First-principles data

| formula | case | theory | remark | result |
|---|---|---|---|---|
| amorphous InGaZnO4 (cooled at 3 K/ps) | O atom (bonded to 1 In, 1 Ga and 2 Zn; to 1 Ga and 2 Zn without the defect; 2.64 Å from the defect) at an O vacancy holding two H (charge 0; as two H on metals; the missing O was bonded to 3 Ga; nearest metals Ga at 1.6 Å, Ga at 2.1 Å, Ga at 2.8 Å, Ga at 2.9 Å and Zn at 3.3 Å) | r2SCAN meta-GGA | such values missed their lab check; a learned potential made the glass; includes a lasting rearrangement of the glass | C_Q (e²qQ/h) of ¹⁷O 2.33 MHz; η (EFG) 0.52 |
| an isolated pair of neutral Zr atoms | lowest electronic state found, the interaction energy over the bare nuclei's repulsion | scalar-relativistic r2SCAN | not checked against measurements; the basis may hold a barely bound electron too tightly | φ(r = 0.35 Å) 0.100 |
| a-In–Ga–Zn–O with cation ratio In:Ga:Zn = 1:1:4 | In atom (bonded to 5 O; 3.25 Å from the defect) at interstitial H (charge +1; as a hydroxyl; nearest metals Zn at 2.3 Å, Ga at 2.4 Å, Ga at 2.7 Å, Zn at 2.8 Å and Zn at 3.2 Å) | HSE06 on r2SCAN geometries | such values missed their lab check, which had only other elements; a learned potential made the glass; includes a lasting rearrangement of the glass | quadrupole coupling constant C_Q of ¹¹⁵In 303 MHz |
| amorphous In2O3 | In atom (bonded to 5 O; 3.10 Å from the defect) at interstitial H (charge -1; as H on metal; nearest metals In at 1.9 Å, In at 2.0 Å, In at 2.9 Å, In at 3.1 Å and In at 3.1 Å) | HSE06 on r2SCAN geometries | such values missed their lab check, which had only other elements; a learned potential made the glass; usually not the lowest form at this charge | quadrupole coupling constant C_Q of ¹¹⁵In 332 MHz |